Crystal, Case, Method, Remark, Result
breaking of the Ti-O bond by HF(aq) in titanium silicate modeled as the cluster Ti(OH)₃-OSi(OH)₃, "3 additional explicit waters, etchant concentration 1 mol/L, via initial coordination of the entering group to the metal", LC-ωPBE-D3(BJ)/SMD//B3LYP-D4, "this method missed its lab check; includes the metal's uptake of water; the metal may hold too few waters; forms with a further bridge, which can be much lower, were left out", "Gibbs energy of the reactant complex relative to the separated reactants (25 °C) 12.1 kJ/mol; Gibbs energy of the first transition state relative to the separated reactants (Ti-F forms and H transfer, 25 °C) 18.1 kJ/mol; Gibbs energy of the first intermediate relative to the separated reactants (with the bond whole and a new group other than water on the metal, 25 °C) -26.9 kJ/mol; Gibbs energy of the second transition state relative to the separated reactants (H transfer, 25 °C) 1.3 kJ/mol; Gibbs energy of the second intermediate relative to the separated reactants (with the bond whole and a new group other than water on the metal, 25 °C) -3.2 kJ/mol; Gibbs energy of the third transition state relative to the separated reactants (Ti-O breaks, 25 °C) 6.3 kJ/mol"
aqueous cleavage of the Ge-O bond of Ge(OH)3-OSiH3 (a cluster model of SiGe's oxide) by HO2⁻ (keeping its O-O bond), "microsolvated by 3 extra waters, 1 mol/L etchant, associative route", ωB97M-V/SMD//B3LYP-D4, this method missed its lab check, "Gibbs energy of the reactant complex relative to the separated reactants (25 °C) -5.5 kJ/mol; Gibbs energy of the first transition state relative to the separated reactants (Ge-O forms, 25 °C) 15.5 kJ/mol; Gibbs energy of the intermediate relative to the separated reactants (adduct, 25 °C) -23.5 kJ/mol; Gibbs energy of the second transition state relative to the separated reactants (Ge-O breaks, 25 °C) 22.0 kJ/mol; Gibbs energy of the product complex relative to the separated reactants (25 °C) -0.2 kJ/mol"
"the aqueous cleavage of the Sn-O bond of Sn(OH)3-OGa(OH)2(H2O) (a cluster model of an oxide of In, Ga, Zn or Sn, such as IGZO or ITO) by F⁻", "3 further explicit waters, etchant at 1 mol/L, a path on which the metal first binds the new group", r²SCAN-D4/SMD//B3LYP-D4, "this method missed its lab check; includes the metal's uptake of water; the metal may hold too few waters; forms with a further bridge, which can be much lower, were left out", "Gibbs energy of the reactant complex relative to the separated reactants (25 °C) -77.1 kJ/mol; Gibbs energy of the first transition state relative to the separated reactants (Sn-F forms and H transfer, 25 °C) -42.5 kJ/mol; Gibbs energy of the intermediate relative to the separated reactants (with the bond whole and a new group other than water on the metal, 25 °C) -95.7 kJ/mol; Gibbs energy of the second transition state relative to the separated reactants (Sn-O breaks, 25 °C) -49.0 kJ/mol; Gibbs energy of the product complex relative to the separated reactants (25 °C) -81.9 kJ/mol"
the aqueous cleavage of the Si-N bond of Si(NHSiH3)2F-NHSiH3 (a cluster model of silicon nitride) by H3PO4, "3 further explicit waters, etchant at 1 mol/L, associative path", ωB97M-V/SMD//B3LYP-D4, this method missed its lab check, "Gibbs energy of the reactant complex relative to the separated reactants (25 °C) 29.0 kJ/mol; Gibbs energy of the first transition state relative to the separated reactants (Si-O forms, 25 °C) 41.8 kJ/mol; Gibbs energy of the first intermediate relative to the separated reactants (adduct, 25 °C) 32.4 kJ/mol; Gibbs energy of the second transition state relative to the separated reactants (H transfer, 25 °C) 41.4 kJ/mol; Gibbs energy of the second intermediate relative to the separated reactants (adduct, 25 °C) 6.6 kJ/mol; Gibbs energy of the third intermediate relative to the separated reactants (adduct, 25 °C) -1.9 kJ/mol"
the aqueous cleavage of the Si-H bond of SiH(SiH3)2-H (a cluster model of silicon) by F⁻, "3 further explicit waters, etchant at 1 mol/L, associative path", ωB97M-V/SMD//B3LYP-D4, this method missed its lab check, "Gibbs energy of the reactant complex relative to the separated reactants (25 °C) 34.9 kJ/mol; Gibbs energy of the first transition state relative to the separated reactants (Si-F forms, 25 °C) 66.4 kJ/mol; Gibbs energy of the intermediate relative to the separated reactants (adduct, 25 °C) 53.7 kJ/mol; Gibbs energy of the second transition state relative to the separated reactants (Si-H breaks and H transfer, 25 °C) 117.4 kJ/mol; Gibbs energy of the product complex relative to the separated reactants (25 °C) -8.8 kJ/mol"
the aqueous cleavage of the Si-N bond of SiH3-NHSiH3 (a cluster model of hydrogen-rich nitride or polysilazane) by HF with H3O⁺, "3 further explicit waters, etchant at 1 mol/L, its parts already together, associative path", ωB97M-V/SMD//B3LYP-D4, this method missed its lab check, "Gibbs energy of the reactant complex relative to the separated reactants (25 °C) 18.7 kJ/mol; Gibbs energy of the first transition state relative to the separated reactants (Si-F forms and H transfer, 25 °C) 24.4 kJ/mol; Gibbs energy of the intermediate relative to the separated reactants (adduct, 25 °C) -28.0 kJ/mol; Gibbs energy of the second transition state relative to the separated reactants (Si-N breaks, 25 °C) -14.0 kJ/mol; Gibbs energy of the product complex relative to the separated reactants (25 °C) -52.1 kJ/mol"
aqueous cleavage of the Si-O bond of Si(CH3)(OH)2-OSiH3 (a cluster model of a low-k organosilicate) by water (helped by NH4⁺), "microsolvated by 3 extra waters, 1 mol/L etchant, associative route", ωB97M-V/SMD//B3LYP-D4, this method missed its lab check, "Gibbs energy of the reactant complex relative to the separated reactants (25 °C) 20.3 kJ/mol; Gibbs energy of the first transition state relative to the separated reactants (Si-O forms and 2 H transfers, 25 °C) 113.6 kJ/mol; Gibbs energy of the intermediate relative to the separated reactants (adduct, 25 °C) 110.4 kJ/mol; Gibbs energy of the second transition state relative to the separated reactants (Si-O breaks and 2 H transfers, 25 °C) 111.2 kJ/mol; Gibbs energy of the product complex relative to the separated reactants (25 °C) 36.4 kJ/mol"
the aqueous cleavage of the Si-Ge bond of SiH2(GeH3)-GeH3 (a cluster model of SiGe) by OH⁻, "3 further explicit waters, etchant at 1 mol/L, associative path", ωB97M-V/C-PCM//B3LYP-D4, this method missed its lab check, "Gibbs energy of the reactant complex relative to the separated reactants (25 °C) 40.2 kJ/mol; Gibbs energy of the first transition state relative to the separated reactants (Si-O forms, 25 °C) 44.1 kJ/mol; Gibbs energy of the first intermediate relative to the separated reactants (adduct, 25 °C) 13.6 kJ/mol; Gibbs energy of the second intermediate relative to the separated reactants (with the bond broken and a new group on the center, 25 °C) 5.3 kJ/mol; Gibbs energy of the third transition state relative to the separated reactants (H transfer, 25 °C) 14.9 kJ/mol; Gibbs energy of the product complex relative to the separated reactants (25 °C) -57.4 kJ/mol"
HF-induced Si–Si bond scission in the silicon model cluster SiH₂(OH)–SiH₂SiH₃ in the aqueous phase, "microsolvated by 3 extra waters, 1 mol/L etchant, associative route", ωB97M-V/C-PCM//B3LYP-D4, this method missed its lab check, "Gibbs energy of the reactant complex relative to the separated reactants (25 °C) 23.7 kJ/mol; Gibbs energy of the first transition state relative to the separated reactants (Si-F forms and H transfer, 25 °C) 65.3 kJ/mol; Gibbs energy of the first intermediate relative to the separated reactants (adduct, 25 °C) 58.4 kJ/mol; Gibbs energy of the second transition state relative to the separated reactants (Si-Si breaks, 25 °C) 84.2 kJ/mol; Gibbs energy of the second intermediate relative to the separated reactants (with the bond broken and a new group on the center, 25 °C) 71.9 kJ/mol; Gibbs energy of the product complex relative to the separated reactants (25 °C) -96.3 kJ/mol"
oxidation of the Si-Si bond in the silicon cluster model SiH(SiH₃)₂-SiH₃ by aqueous H₂O₂/HF, "nonconcerted oxidation, 3 additional explicit H₂O, 1 M preformed etchant complex", LC-ωPBE-D3(BJ)/SMD//B3LYP-D4, this method missed its lab check, "Gibbs energy of the reactant complex relative to the separated reactants (25 °C) 29.5 kJ/mol; Gibbs energy of the first transition state relative to the separated reactants (Si-O forms and 4 H transfers, 25 °C) 107.7 kJ/mol; Gibbs energy of the intermediate relative to the separated reactants (with the bond whole, 25 °C) 104.7 kJ/mol; Gibbs energy of the second transition state relative to the separated reactants (Si-O forms, Si-Si breaks, O-O breaks and 2 H transfers, 25 °C) 141.6 kJ/mol; Gibbs energy of the product complex relative to the separated reactants (25 °C) -448.6 kJ/mol"
oxidation of the Si-Si bond in the silicon cluster model SiH₂(OH)-SiF₃ by H₂O₂ in aqueous solution, "3 additional explicit water molecules, 1 M etchant, stepwise oxidation", LC-ωPBE-D3(BJ)/SMD//B3LYP-D4, this method missed its lab check, "Gibbs energy of the reactant complex relative to the separated reactants (25 °C) 25.3 kJ/mol; Gibbs energy of the first transition state relative to the separated reactants (Si-O forms and H transfer, 25 °C) 21.7 kJ/mol; Gibbs energy of the intermediate relative to the separated reactants (with the bond whole, 25 °C) 23.6 kJ/mol; Gibbs energy of the second transition state relative to the separated reactants (Si-O forms, Si-Si breaks, O-O breaks and H transfer, 25 °C) 67.0 kJ/mol; Gibbs energy of the product complex relative to the separated reactants (25 °C) -550.0 kJ/mol"
the aqueous cleavage of the Si-Cl bond of SiH(SiH3)2-Cl (a cluster model of silicon after a halogen's etch) by OH⁻, "3 further explicit waters, etchant at 1 mol/L, direct path with no adduct", LC-ωPBE-D3(BJ)/SMD//B3LYP-D4, this method missed its lab check, Gibbs energy of the reactant complex relative to the separated reactants (25 °C) 41.1 kJ/mol; Gibbs energy of the product complex relative to the separated reactants (25 °C) -70.4 kJ/mol
Ge–Si bond cleavage in Ge(SiH₃)₂F-SiH₃ (a cluster model of SiGe) by HF₂⁻ in aqueous solution, "reactants plus 3 explicit H2O, etchant conc. 1 M, direct non-adduct route", ωB97M-V/SMD//B3LYP-D4, this method missed its lab check, "Gibbs energy of the reactant complex relative to the separated reactants (25 °C) 16.3 kJ/mol; Gibbs energy of the transition state relative to the separated reactants (Ge-F forms, Si-F forms, Ge-Si breaks and H transfer, 25 °C) 143.3 kJ/mol; Gibbs energy of the product complex relative to the separated reactants (25 °C) -16.2 kJ/mol"
aqueous-phase Si–N bond scission by HF + H₃O⁺ in the SiCN model cluster Si(NH₂)₃-NHSi(CH₃)₃, "with 3 extra water molecules treated explicitly, 1 mol L⁻¹ preassembled etchant, via an associative pathway", ωB97M-V/SMD//B3LYP-D4, this method missed its lab check, "Gibbs energy of the reactant complex relative to the separated reactants (25 °C) -48.7 kJ/mol; Gibbs energy of the first transition state relative to the separated reactants (Si-F forms, 25 °C) -30.1 kJ/mol; Gibbs energy of the first intermediate relative to the separated reactants (adduct, 25 °C) -117.3 kJ/mol; Gibbs energy of the second transition state relative to the separated reactants (Si-O forms, 25 °C) -66.4 kJ/mol; Gibbs energy of the second intermediate relative to the separated reactants (adduct, 25 °C) -92.9 kJ/mol; Gibbs energy of the third transition state relative to the separated reactants (2 H transfers, 25 °C) -73.6 kJ/mol"
aqueous oxidation of the Si-Si bond of Si(BH3⁻)(SiH3)(OH)-SiH3 (a cluster model of silicon with boron) by H2O2, "oxidation by a one-step mechanism, 1 mol dm⁻³ etchant, 3 explicit water molecules added", ωB97M-V/C-PCM//B3LYP-D4, this method missed its lab check, "Gibbs energy of the reactant complex relative to the separated reactants (25 °C) 15.3 kJ/mol; Gibbs energy of the transition state relative to the separated reactants (2 Si-O bonds form, Si-Si breaks, O-O breaks and 5 H transfers, 25 °C) 123.7 kJ/mol; Gibbs energy of the product complex relative to the separated reactants (25 °C) -512.4 kJ/mol"
aqueous cleavage of the Si-As bond of SiH2(OH)-AsH2 (a cluster model of arsenic-doped silicon) by water, "pure water, 3 explicit water molecules added, direct reaction, no adduct formed", r²SCAN-D4/SMD//B3LYP-D4, this method missed its lab check, "Gibbs energy of the reactant complex relative to the separated reactants (25 °C) 11.1 kJ/mol; Gibbs energy of the first transition state relative to the separated reactants (Si-O forms, Si-As breaks and H transfer, 25 °C) 72.1 kJ/mol; Gibbs energy of the intermediate relative to the separated reactants (with the bond broken and a new group on the center, 25 °C) 39.3 kJ/mol; Gibbs energy of the product complex relative to the separated reactants (25 °C) -56.4 kJ/mol"
the aqueous oxidation of the Si-Ge bond of SiH2(OH)-Ge(SiH3)3 (a cluster model of SiGe) by peracetic acid, "3 further explicit waters, etchant at 1 mol/L, multistep oxidation", ωB97M-V/SMD//B3LYP-D4, this method missed its lab check, "Gibbs energy of the reactant complex relative to the separated reactants (25 °C) 15.7 kJ/mol; Gibbs energy of the intermediate relative to the separated reactants (adduct, 25 °C) 67.8 kJ/mol; Gibbs energy of the second transition state relative to the separated reactants (Ge-O forms, Si-Ge breaks and O-O breaks, 25 °C) 75.6 kJ/mol; Gibbs energy of the product complex relative to the separated reactants (25 °C) -420.2 kJ/mol"
the aqueous cleavage of the Ge-Cl bond of Ge(OH)3-Cl by HF with H3O⁺, "3 further explicit waters, etchant at 1 mol/L, its parts already together, associative path", ωB97M-V/C-PCM//B3LYP-D4, this method missed its lab check, "Gibbs energy of the reactant complex relative to the separated reactants (25 °C) 34.1 kJ/mol; Gibbs energy of the first transition state relative to the separated reactants (Ge-F forms and H transfer, 25 °C) 30.7 kJ/mol; Gibbs energy of the intermediate relative to the separated reactants (adduct, 25 °C) 30.1 kJ/mol; Gibbs energy of the second transition state relative to the separated reactants (Ge-Cl breaks, 25 °C) 59.4 kJ/mol; Gibbs energy of the product complex relative to the separated reactants (25 °C) 61.9 kJ/mol"
the aqueous cleavage of the Ge-Si bond of Ge(SiH3)2F-SiH3 (a cluster model of SiGe) by F⁻, "3 further explicit waters, etchant at 1 mol/L, direct path with no adduct", r²SCAN-D4/SMD//B3LYP-D4, this method missed its lab check, "Gibbs energy of the reactant complex relative to the separated reactants (25 °C) 24.4 kJ/mol; Gibbs energy of the transition state relative to the separated reactants (Ge-F forms, Ge-O forms, Ge-Si breaks and H transfer, 25 °C) 135.9 kJ/mol; Gibbs energy of the product complex relative to the separated reactants (25 °C) 7.7 kJ/mol"
aqueous cleavage of the Si-O bond of SiF3-OSi(CH3)3 (a cluster model of a silylated oxide or low-k film) by HF, "microsolvated by 3 extra waters, 1 mol/L etchant, associative route", r²SCAN-D4/SMD//B3LYP-D4, this method missed its lab check, "Gibbs energy of the reactant complex relative to the separated reactants (25 °C) 24.2 kJ/mol; Gibbs energy of the first transition state relative to the separated reactants (Si-F forms and 2 H transfers, 25 °C) 36.0 kJ/mol; Gibbs energy of the first intermediate relative to the separated reactants (adduct, 25 °C) 9.8 kJ/mol; Gibbs energy of the second transition state relative to the separated reactants (Si-O forms and 2 H transfers, 25 °C) 29.4 kJ/mol; Gibbs energy of the second intermediate relative to the separated reactants (adduct, 25 °C) 3.2 kJ/mol; Gibbs energy of the third transition state relative to the separated reactants (Si-O breaks and H transfer, 25 °C) 40.3 kJ/mol"
the aqueous cleavage of the Si-N bond of Si(NH2)2(OH)-NHSiH3 (a cluster model of silicon nitride) by water (helped by NH4⁺), "3 further explicit waters, etchant at 1 mol/L, associative path", PBE0-D3(BJ)/SMD//B3LYP-D4, this method missed its lab check, "Gibbs energy of the reactant complex relative to the separated reactants (25 °C) 11.9 kJ/mol; Gibbs energy of the first transition state relative to the separated reactants (Si-O forms and H transfer, 25 °C) 43.6 kJ/mol; Gibbs energy of the first intermediate relative to the separated reactants (adduct, 25 °C) -8.7 kJ/mol; Gibbs energy of the second transition state relative to the separated reactants (H transfer, 25 °C) 9.7 kJ/mol; Gibbs energy of the second intermediate relative to the separated reactants (adduct, 25 °C) -2.0 kJ/mol; Gibbs energy of the third intermediate relative to the separated reactants (adduct, 25 °C) 1.0 kJ/mol"
the aqueous cleavage of the Si-Si bond of SiH-Si across the dimer of a nine-atom cage cut from Si(100) and capped with H (a cluster model of silicon) by HF, "3 further explicit waters, etchant at 1 mol/L, direct path with no adduct", LC-ωPBE-D3(BJ)/SMD//B3LYP-D4, this method missed its lab check, "Gibbs energy of the reactant complex relative to the separated reactants (25 °C) 25.6 kJ/mol; Gibbs energy of the intermediate relative to the separated reactants (with the bond broken and a new group on the center, 25 °C) 105.9 kJ/mol; Gibbs energy of the product complex relative to the separated reactants (25 °C) -31.9 kJ/mol"
reaction of HF with Ti(OH)₂F–OTi(OH)₃ (model compound for TiO₂) that cleaves the Ti–O linkage in aqueous solution, "3 additional explicit waters, etchant concentration 1 mol/L, via initial coordination of the entering group to the metal", LC-ωPBE-D3(BJ)/SMD//B3LYP-D4, "this method missed its lab check; includes the metal's uptake of water; the metal may hold too few waters; forms with a further bridge, which can be much lower, were left out", "Gibbs energy of the reactant complex relative to the separated reactants (25 °C) -1.3 kJ/mol; Gibbs energy of the first transition state relative to the separated reactants (Ti-F forms and H transfer, 25 °C) 18.7 kJ/mol; Gibbs energy of the first intermediate relative to the separated reactants (with the bond whole and a new group other than water on the metal, 25 °C) -30.8 kJ/mol; Gibbs energy of the second transition state relative to the separated reactants (H transfer, 25 °C) -7.0 kJ/mol; Gibbs energy of the second intermediate relative to the separated reactants (with the bond whole and a new group other than water on the metal, 25 °C) -14.1 kJ/mol; Gibbs energy of the third transition state relative to the separated reactants (Ti-O breaks, 25 °C) 12.2 kJ/mol"
aqueous-phase acidic hydrolysis of the silicon–nitrogen bond by H₃O⁺ in silicon nitride modeled as the Si(NH₂)₂F-NHSiH₃ cluster, "no further explicit waters, etchant at 1 mol/L, associative path", ωB97M-V/C-PCM//B3LYP-D4, "this method missed its lab check; with so few waters the separated reactants lie too high, so the etchant seems too reactive", "Gibbs energy of the reactant complex relative to the separated reactants (25 °C) -91.3 kJ/mol; Gibbs energy of the first transition state relative to the separated reactants (Si-O forms and H transfer, 25 °C) -30.4 kJ/mol; Gibbs energy of the first intermediate relative to the separated reactants (adduct, 25 °C) -156.4 kJ/mol; Gibbs energy of the second transition state relative to the separated reactants (H transfer, 25 °C) -26.7 kJ/mol; Gibbs energy of the second intermediate relative to the separated reactants (adduct, 25 °C) -136.8 kJ/mol; Gibbs energy of the third transition state relative to the separated reactants (Si-N breaks, 25 °C) -106.6 kJ/mol"
"Si nitride Si-N bond cleavage by F⁻ (Si(OH)₃-NH₂ cluster, water as solvent)", "microsolvated by 3 extra waters, 1 mol/L etchant, associative route", ωB97M-V/SMD//B3LYP-D4, this method missed its lab check, "Gibbs energy of the reactant complex relative to the separated reactants (25 °C) 17.5 kJ/mol; Gibbs energy of the first transition state relative to the separated reactants (Si-F forms, 25 °C) 37.2 kJ/mol; Gibbs energy of the first intermediate relative to the separated reactants (adduct, 25 °C) 30.3 kJ/mol; Gibbs energy of the second transition state relative to the separated reactants (H transfer, 25 °C) 46.0 kJ/mol; Gibbs energy of the second intermediate relative to the separated reactants (adduct, 25 °C) 26.9 kJ/mol; Gibbs energy of the third transition state relative to the separated reactants (H transfer, 25 °C) 29.8 kJ/mol"
aqueous Si–N bond cleavage in Si(OH)₃-N(SiH₃)₂ (Si3N4 cluster model) by H2O with the assistance of H₂SO₄, "with 3 extra water molecules treated explicitly, 1 mol L⁻¹ preassembled etchant, via an associative pathway", ωB97M-V/C-PCM//B3LYP-D4, this method missed its lab check, "Gibbs energy of the reactant complex relative to the separated reactants (25 °C) 10.8 kJ/mol; Gibbs energy of the first transition state relative to the separated reactants (Si-O forms, 25 °C) 41.3 kJ/mol; Gibbs energy of the first intermediate relative to the separated reactants (adduct, 25 °C) 30.1 kJ/mol; Gibbs energy of the second transition state relative to the separated reactants (H transfer, 25 °C) 47.1 kJ/mol; Gibbs energy of the second intermediate relative to the separated reactants (adduct, 25 °C) 43.2 kJ/mol; Gibbs energy of the third transition state relative to the separated reactants (Si-N breaks, 25 °C) 42.6 kJ/mol"
HF-mediated Si–O bond hydrolysis in Si(OSiH₃)F₂–OSiH₃ (SiO₂ cluster model) in water, "microsolvated by 3 extra waters, 1 mol/L etchant, associative route", PBE0-D3(BJ)/SMD//B3LYP-D4, this method missed its lab check, "Gibbs energy of the reactant complex relative to the separated reactants (25 °C) 38.3 kJ/mol; Gibbs energy of the first transition state relative to the separated reactants (Si-O forms, 25 °C) 54.4 kJ/mol; Gibbs energy of the first intermediate relative to the separated reactants (adduct, 25 °C) 42.6 kJ/mol; Gibbs energy of the second transition state relative to the separated reactants (2 H transfers, 25 °C) 63.5 kJ/mol; Gibbs energy of the second intermediate relative to the separated reactants (adduct, 25 °C) 44.0 kJ/mol; Gibbs energy of the third intermediate relative to the separated reactants (adduct, 25 °C) 61.0 kJ/mol"
the aqueous cleavage of the V-O bond of VO(OH)2-OVO(OH)2 (a cluster model of V2O5) by OH⁻, "3 further explicit waters, etchant at 1 mol/L, hydrolysis", PBE0-D3(BJ)/SMD//B3LYP-D4, "this method missed its lab check; includes the metal's uptake of water; the metal may hold too few waters; forms with a further bridge, which can be much lower, were left out", "Gibbs energy of the reactant complex relative to the separated reactants (25 °C) -70.1 kJ/mol; Gibbs energy of the transition state relative to the separated reactants (V-O breaks, 25 °C) -20.7 kJ/mol; Gibbs energy of the product complex relative to the separated reactants (25 °C) -45.5 kJ/mol"
aqueous cleavage of the Si-O bond of Si(OH)3-OB(OH)3⁻ (a cluster model of borosilicate glass) by HF with H3O⁺, "with 3 extra water molecules treated explicitly, 1 mol L⁻¹ preassembled etchant, via an associative pathway", PBE0-D3(BJ)/SMD//B3LYP-D4, this method missed its lab check, "Gibbs energy of the reactant complex relative to the separated reactants (25 °C) -40.1 kJ/mol; Gibbs energy of the first transition state relative to the separated reactants (Si-F forms, 25 °C) 13.8 kJ/mol; Gibbs energy of the first intermediate relative to the separated reactants (adduct, 25 °C) 1.1 kJ/mol; Gibbs energy of the second intermediate relative to the separated reactants (adduct, 25 °C) -6.9 kJ/mol; Gibbs energy of the third transition state relative to the separated reactants (H transfer, 25 °C) 0.2 kJ/mol; Gibbs energy of the third intermediate relative to the separated reactants (adduct, 25 °C) -4.1 kJ/mol"
the aqueous cleavage of the Si-C bond of Si(OH)F2-CH2SiH3 (a cluster model of SiC or SiCO) by water, "3 further explicit waters, in pure water, associative path", PBE0-D3(BJ)/SMD//B3LYP-D4, this method missed its lab check, "Gibbs energy of the reactant complex relative to the separated reactants (25 °C) 7.2 kJ/mol; Gibbs energy of the intermediate relative to the separated reactants (adduct, 25 °C) 35.9 kJ/mol; Gibbs energy of the second transition state relative to the separated reactants (Si-C breaks and 2 H transfers, 25 °C) 158.8 kJ/mol; Gibbs energy of the product complex relative to the separated reactants (25 °C) -62.0 kJ/mol"
the aqueous cleavage of the Si-N bond of Si(CH3)3-NHSiH3 (a cluster model of SiCN) by H3PO4, "3 further explicit waters, etchant at 1 mol/L, direct path with no adduct", r²SCAN-D4/SMD//B3LYP-D4, this method missed its lab check, "Gibbs energy of the reactant complex relative to the separated reactants (25 °C) 7.0 kJ/mol; Gibbs energy of the transition state relative to the separated reactants (Si-O forms and Si-N breaks, 25 °C) 48.9 kJ/mol; Gibbs energy of the product complex relative to the separated reactants (25 °C) -47.2 kJ/mol"
water-induced Ge–H bond scission in the GeH(GeH₃)₂–H cluster model of Ge in aqueous media, "pure water, 3 explicit water molecules added, direct reaction, no adduct formed", LC-ωPBE-D3(BJ)/SMD//B3LYP-D4, this method missed its lab check, "Gibbs energy of the reactant complex relative to the separated reactants (25 °C) 19.7 kJ/mol; Gibbs energy of the transition state relative to the separated reactants (Ge-O forms, Ge-H breaks and 4 H transfers, 25 °C) 189.4 kJ/mol; Gibbs energy of the product complex relative to the separated reactants (25 °C) 24.0 kJ/mol"